Compound	Case	Method	Remark	Length of the new Hf-O bond in the product [Å]
HfO$_2$ (amorphous, OH coverage 6.7 nm⁻²)	reaction O-H* + HfCp(NMe2)3 → O-Hf(C5H5)(NMe2)2* + HNMe2 (first ligand exchange), 1.19 nm² cell	r2SCAN+rVV10	one patch of a glass that a learned potential made	2.24